Simulation summary

CoPt2Cu3 [Pmmm], +1.5% biaxial strain in the (001) plane | r2SCAN | magnetization M: 0.4 μB per atom
Ga2Al3MnY3 [P-62m], at the lattice parameters of Y3MnAl3Si2 | optPBE-vdW | magnetization M: 0.3 μB per atom
InSnO4 [I-4m2], (110) in-plane biaxial strain of -1.2% | r2SCAN | lattice strain perpendicular to the (110) planes: 1.628 %
Ni9Ir2Cr [P4/mmm], at the lattice parameters of CrFe2Ni9 | PBEsol | polycrystalline transverse sound velocity: 3.268 km/s | elastic-constant Debye temperature TD: 495.3 K